Simulation summary

[PBEsol+DMFT] Y-Co-Al compound YCoAl5 (space group P4/mmm), substitutional Cd on the Al site (Cd_{Al}) (12-fold site), 1 in 20: largest lasting moment of a d shell in the paramagnet = 0.060 μB, largest instantaneous moment of a d shell = 1.328 μB
[PBEsol+DMFT] Ti-Ir-Pd-Cu compound TiIrPdCu (space group F-43m), (110) slab, 4.3 Å film: largest lasting moment of a d shell in the paramagnet = 0.121 μB, largest instantaneous moment of a d shell = 1.548 μB, mass enhancement of the quasiparticles = 1.078